First-principles data

According to PBEsol, monoclinic ordered CsMgCl1.5I1.5 in Pm, monoclinic has an E_form of -1.74 eV per atom.
According to PBEsol, tetragonal intermetallic CoCuAl2 in P4/mmm, tetragonal (remark: doubtful: it includes the strain energy of another functional's geometry) has an E_form of -0.40 eV per atom.
According to PBEsol, hexagonal titanium cobalt germanide (TiCoGe) in P-62m, hexagonal has an E_form of -0.67 eV per atom.
According to MACE-MPA-0 (machine-learned potential), orthorhombic In3AsSb2 in Imm2, orthorhombic has an E_form of -0.15 eV per atom.
At the SevenNet-l3i5 (machine-learned potential) level, TaMnIrAl in F-43m shows an E_form of -0.65 eV per atom.
At the SevenNet-l3i5 (machine-learned potential) level, monoclinic ordered GeS0.5Se0.5 in P21/m, monoclinic (remark: doubtful: it includes the strain energy of another functional's geometry) shows an E_form of -0.23 eV per atom.
According to PBE+D3(BJ), trigonal In6Te3Se2S in P3m1, trigonal has an E_form of -0.37 eV per atom.
According to PBEsol, a free-standing 2D crystal of indium gallium selenide (In2GaSe3) has an E_form of -0.48 eV per atom.
At the PW91 level, monoclinic Ge2BiSb3Se8 in Cm, monoclinic (remark: doubtful: it includes the strain energy of another functional's geometry) shows an E_form of -0.20 eV per atom.
According to PBEsol, trigonal Ti3CN2 in P-3m1, trigonal has an E_form of -1.63 eV per atom.
According to PBEsol, monoclinic ordered Zn0.5Cd0.5SeO3 in P21/c, monoclinic has an E_form of -1.08 eV per atom.
At the PBE+D3(BJ) level, rhombohedral ordered In0.5Ga0.5AlO3 in R3, rhombohedral shows an E_form of -2.37 eV per atom.
At the LDA level, rhombohedral tin arsenide (Sn4As3) in R-3m, rhombohedral (remark: doubtful: it includes the strain energy of another functional's geometry) shows an E_form of -0.03 eV per atom.
At the LDA level, rhombohedral GeSb2Se4 in R3m, rhombohedral shows an E_form of -0.21 eV per atom.
According to rSCAN, rhombohedral PbPTe3 in R-3, rhombohedral (remark: doubtful: it includes the strain energy of another functional's geometry) has an E_form of -0.13 eV per atom.
According to r²SCAN+rVV10, a free-standing 2D crystal of rhombohedral GeSb2Se2Te2 in R3m, rhombohedral (layer count 1) has an E_form of -0.11 eV per atom.